Calculated properties

PET-OMat-S (machine-learned potential) gives the (10-10) surface of CoSn8 (space group P-62m) (6.9 Å film) an E_surf of 0.23 J/m².
DFT-LDA predicts that a slab model of the (110) surface of IrW (about 8 Å thick, with Al for the outermost Ir) has a density of states within about 0.2 eV of the Fermi energy of 0.741 states/eV per atom.